r2SCAN+D3(BJ) gives a neutral Ga vacancy (site 1 of 3) in GaS (space group C2/m) (36-atom cell, S-rich) an energy of formation of 1.87 eV.
r2SCAN+SOC predicts that neutral Zr_Sn in a sheet of zirconium tin selenide ZrSn2Se6 (36-atom cell, from the pure elements) (remark: doubtful: it includes the strain energy of another functional's geometry) has an energy of formation of -3.66 eV.
optPBE-vdW predicts that neutral V_Bi in Ba-Sn-Bi compound Ba5Sn2Bi (space group I4/mcm, #140) (32-atom cell, from the pure elements) (remark: doubtful: it includes the strain energy of another functional's geometry) has an energy of formation of 3.27 eV.
GGA-PBEsol predicts that neutral Pt_In (4-fold site) in Sc-Pt-In compound ScPtIn2 (space group C2/m, #12) (32-atom cell, from the pure elements) has an energy of formation of -0.38 eV.